First-principles data

BLYP predicts that a (110) slab of cubic MgScRhPd intermetallic (space group F-43m) (11.2 Å thick film) has an electronic density of states near the Fermi level (within about 0.2 eV) of 0.519 states/eV per atom.
HLE17 gives Ta substituting for Hf in tetragonal SrHfO3 (space group I4/mcm) (25% Ta) a net μ_spin per cell of 0.992 μ_B and a highest spin moment of any atom of 0.582 μ_B.
r2SCAN+rVV10 gives a neutral interstitial B atom (B_i) in monoclinic PtNi5GeSi5 (space group Pm) (24-atom host supercell) an electronic density of states near the Fermi level (within about 0.4 eV) of 0.314 states/eV per atom.
HSE06 predicts that hexagonal TiMo3N4 (titanium molybdenum nitride) (space group P63/mmc) has a heat of formation of -0.7 eV per atom.
PBEsol predicts that a neutral vacancy on the Al sublattice (V_Al) (site 1 of 5) in trigonal ordered W0.5Mo0.5Al5 (space group P312) (36-atom host supercell) (remark: doubtful: the average over energy may be far from the value at the Fermi level itself, and can even change the other way) has an electronic density of states near the Fermi level (within about 0.4 eV) of 0.330 states/eV per atom.
r2SCAN predicts that a (110) slab of B2 BeCu (20.7 Å thick film) has a nearest-neighbor distance averaged over all atoms of 2.301 Å and a film thickness measured between the outermost atomic centers of 18.84 Å.
HSE06 predicts that ScZrBi (space group P4/nmm) (remark: doubtful: it includes the strain energy of another functional's geometry) has a heat of formation of -0.6 eV per atom.
HSE03 predicts that CaIr2Sn2 (space group Cmme) has an electronic density of states near the Fermi level (within about 0.4 eV) of 0.400 states/eV per atom.
r2SCAN gives a neutral vacancy on the Mg sublattice (V_Mg) in tetragonal BaMg2AuZn intermetallic (space group I4mm) (supercell size: 25 atoms, reference: pure elements) a ΔE_f of 1.0 eV.
HSE06 predicts that a (11-20) slab of rhombohedral RuNiCu2 intermetallic (space group R3m) (6.4 Å thick film) (remark: doubtful: it includes the strain energy of another functional's geometry) has a surface energy σ of 1.5 J m⁻².
r2SCAN predicts that tetragonal Hf3Zn2In intermetallic (space group P4/mmm) has a heat of formation of -0.2 eV per atom.
rev-vdW-DF2 gives Ba-site Rb (Rb_Ba) (5-fold site) in hexagonal Ba5Al6 intermetallic (space group P-6m2) (1 out of 15) (remark: doubtful: it includes the strain energy of another functional's geometry) an energy of substitution of 1.1 eV.